We ran r²SCAN+rVV10 with HSE06 band edges on a Sn atom occupying an As lattice site in As₂TeSe₂ [C2/m] (site 4i at 0.12 0 0.43, in the growth that favours it most) and found that its E_form at the VBM (q = -1) is 1.03 eV.

We ran DFT-r2SCAN on the 197Au Mössbauer spectrum of Au₂PdMg₈ [Immm] and found that its nuclear quadrupole splitting of Au is -0.48 mm/s, its EFG tensor eigenvalue Vzz for Au is -4.00 ×10²¹ V/m² and its asymmetry parameter of the electric field gradient at Au is 0.88.

We ran r²SCAN + spin-orbit coupling on HfMnGe [P-62m] and found that its m_orb(Hf) for M ∥ c is -0.042 μB, its m_orb(Mn) for M ∥ c is 0.022 μB, its mL(Hf) with spins along the a direction is -0.040 μB and its mL(Mn) with spins along the a direction is 0.021 μB.

When the 197Au Mössbauer spectrum of AuI₅ [C2/c] is calculated with r²SCAN+rVV10, the nuclear quadrupole splitting of Au is 1.20 mm/s, the EFG tensor eigenvalue Vzz for Au is 9.80 ×10²¹ V/m² and the asymmetry parameter of the electric field gradient at Au is 0.99.

We ran DFT-r2SCAN on InAu₂Zr₂ [P4/mbm] and found that its Au quadrupolar coupling constant CQ (absolute value) is 126 MHz and its position of the highest-frequency peak in the gold NQR spectrum is 65.9 MHz.

When a Ti atom occupying an Y lattice site in orthorhombic yttrium fluoride [Pnma] is calculated with r²SCAN with HSE06 band edges (remark: further charges may be stable), the (-/3-) charge transition level above the VBM is 9.79 eV and the (-/3-) charge transition level below the CBM is 0.47 eV.

We ran r²SCAN+rVV10 on Ca5SbP2 [I4/mcm] and found that its closest Ca–P contact distance is 2.80 Å and its closest Ca–Sb contact distance is 3.40 Å.

When IrSi₄P₄ [P1] is calculated with DFT-r2SCAN, the EFG tensor eigenvalue Vzz for Ir is -4.73 ×10²¹ V/m², the asymmetry parameter of the electric field gradient at Ir is 0.66, the Ir quadrupolar coupling constant CQ (absolute value) is 93.3 MHz and the position of the highest-frequency peak in the iridium NQR spectrum is 50.0 MHz.

When Os₄Gd₃Ge₁₃ [Pm3̄n] is calculated with DFT-r2SCAN, the Os quadrupolar coupling constant CQ (absolute value) is 98.0 MHz and the position of the highest-frequency peak in the osmium NQR spectrum is 49.0 MHz.

When Pm-3m ScPd3(110) on Fd-3m MgAl2O4(110) is calculated with r²SCAN+rVV10 (remark: this method failed a lab check: work of separation), the work of interfacial separation is 1.86 J/m^2.

When Fe₂Sr₂Si₂C [C2/m] is calculated with DFT-r2SCAN (remark: The state that began with all its spins parallel has lost its moments, and lies 31 meV per spin above this order in r2SCAN, which is far less than parallel spins do in the model. So its spins don't follow the model, and none of these values can be relied on), the Curie–Weiss temperature is -469 K.

When Pt₉CoHf₂ [P4/mmm] is calculated with DFT-r2SCAN, the Co quadrupolar coupling constant CQ (absolute value) is 30.1 MHz and the position of the highest-frequency peak in the cobalt NQR spectrum is 6.27 MHz.